DFT results

At the DFT-HSE06 level, V3Se4 (No. 12) shows an effective mass of electrons of 0.65 mₑ.
At the DFT-r2SCAN level, NaNbAs2O7 (No. 1) shows an electron DOS effective mass of 5.8 mₑ, an effective density of states in the conduction band at 300 K of 3.5e+20 cm⁻³, an energy separation to the next conduction band of 0.93 eV, a mh of 4.1 mₑ, a hole density-of-states effective mass of 8.2 mₑ and a Nv at 300 K of 5.8e+20 cm⁻³.